Computed values

clean Mo(110) surface, reaction Mo(cht)(CO)3 → Mo(cht)(CO)2* + CO* (Mo(cht)(CO)3 = tricarbonyl(cycloheptatriene)molybdenum) at a full inhibitor layer of butylphosphonic acid (bound by BuPO3H2 → PC4H10O3* + ½ H2; 5.9 per nm²), less one molecule per cell,, lateral cell area: 1.54 nm² / optB88-vdW//r²SCAN+rVV10 (remark: not checked against measurements; from a constrained structure, not a true saddle; the inhibitors move aside, over an unknown barrier; the reference layer relaxed to a lower form) / apparent activation energy relative to the separated reactants 7.12 eV / activation barrier from the adsorbed state 7.87 eV / TS energy on the inhibited surface relative to that on the uninhibited surface, each at its best site 11.76 eV
a-Si3N4 surface bearing 4.3 NH2 groups and 4.3 NH groups per nm², reaction [C5H9O2]* + HfCl4 → Cl* + [C5H9O2]HfCl3 at a full inhibitor layer of pivalic acid (bound by tBuCOOH + NH2* → C5H9O2* + NH3; 3.4 per nm²), lateral cell area: 1.16 nm² / ωB97M-V//r²SCAN+rVV10 (remark: not checked against measurements; from a constrained structure, not a true saddle; its edge-sharing tetrahedra may be unusually reactive; one patch of a glass that a learned potential made; the slab has a lower form) / apparent activation energy relative to the separated reactants 3.16 eV / activation barrier from the adsorbed state 3.60 eV
amorphous SiO2 with 4.1 OH per nm², reaction O-H* + Ru(EtCp)2 → O-Ru(EtCp)* + EtCpH (Ru(EtCp)2 = bis(ethylcyclopentadienyl)ruthenium) at a full inhibitor layer of tris(dimethylamino)(methyl)silane (bound by SiMe(NMe2)3 + H* → SiC5H15N2* + C2H7N; 1.4 per nm²), less one molecule per cell,, 1.45 nm² cell / HSE06-D3(BJ)//r²SCAN+rVV10 (remark: not checked against measurements; one patch of a glass that a learned potential made; the slab has a lower form) / apparent activation energy relative to the separated reactants 1.06 eV / activation barrier from the adsorbed state 2.31 eV / ΔE_rxn (separated reactants → adsorbed products) -0.07 eV / ΔE_rxn (separated reactants → separated products) 1.68 eV
clean Ru(0001) surface, reaction Hf(MeCp)2Me(OMe) → Hf(MeCp)2(OMe)* + Me* (Hf(MeCp)2Me(OMe) = methoxo(methyl)bis(methylcyclopentadienyl)hafnium) at a full inhibitor layer of acetylacetone (enol) (bound by Hacac → C5H7O2* + ½ H2; 2.5 per nm²), lateral cell area: 1.57 nm² / rev-vdW-DF2//r²SCAN+rVV10 (remark: not checked against measurements; from a constrained structure, not a true saddle) / apparent activation energy relative to the separated reactants 0.25 eV / activation barrier from the adsorbed state 1.11 eV / TS energy on the inhibited surface relative to that on the uninhibited surface, each at its best site 1.45 eV
amorphous HfO2 with 6.7 OH per nm², reaction [C4H9S]* + MoO2Cl2 → Cl* + [C4H9S]MoO2Cl at a full inhibitor layer of butanethiol (bound by BuSH + OH* → C4H9S* + H2O; 3.3 per nm²), 1.19 nm² cell / optB88-vdW//r²SCAN+rVV10 (remark: not checked against measurements; from a constrained structure, not a true saddle; one patch of a glass that a learned potential made; the constraint may raise the top; the products lie above the transition state) / apparent activation energy relative to the separated reactants -0.71 eV
clean W(110) surface, reaction Mo(C6H6)2 → C12H11Mo* + H* (by C-H scission) at a full inhibitor layer of acetylacetone (enol) (bound by Hacac → C5H7O2* + ½ H2; 2.7 per nm²), lateral cell area: 1.48 nm² / optB88-vdW//r²SCAN+rVV10 (remark: not checked against measurements; a structure isn't fully relaxed; the top may be a constrained point on the way into the layer) / apparent activation energy relative to the separated reactants 2.75 eV / TS energy on the inhibited surface relative to that on the uninhibited surface, each at its best site 5.61 eV
amorphous Al2O3 surface with an OH density of 7.2 nm⁻², reaction O-H* + MoO2Cl2 → O-MoO2Cl* + HCl at a full inhibitor layer of butyl(dimethylamino)dimethylsilane (bound by SiMe2(nBu)(NMe2) + H* → SiC6H15* + C2H7N; 2.7 per nm²), less one molecule per cell,, lateral cell area: 1.11 nm² / optB88-vdW//r²SCAN+rVV10 (remark: not checked against measurements; one patch of a glass that a learned potential made; the reference layer relaxed to a lower form; the slab has a lower form) / apparent activation energy relative to the separated reactants -0.13 eV / activation barrier from the adsorbed state 0.85 eV / ΔE_rxn (separated reactants → adsorbed products) -0.65 eV / ΔE_rxn (separated reactants → separated products) -0.37 eV
TiN(111) terminated by a full O overlayer where the next N plane would sit, with one H per three O, reaction O-H* + Zr(NMe2)4 → O-Zr(NMe2)3* + HNMe2 (Zr(NMe2)4 = tetrakis(dimethylamido)zirconium), lateral cell area: 0.93 nm² / rev-vdW-DF2//r²SCAN+rVV10 (remark: r2SCAN+rVV10 missed its lab check on barriers; from a constrained structure, not a true saddle) / apparent activation energy relative to the separated reactants -1.46 eV
bare Cu(111), reaction Hf(NMe2)4 → Hf(NMe2)3* + NMe2* (Hf(NMe2)4 = tetrakis(dimethylamido)hafnium) at a full inhibitor layer of diethyl sulfide (bound by Et2S → C4H9S* + ½ H2; 2.7 per nm²), 1.48 nm² cell / optB88-vdW//r²SCAN+rVV10 (remark: not checked against measurements; from a constrained structure, not a true saddle; the inhibitors move aside, over an unknown barrier) / apparent activation energy relative to the separated reactants 0.44 eV / activation barrier from the adsorbed state 1.37 eV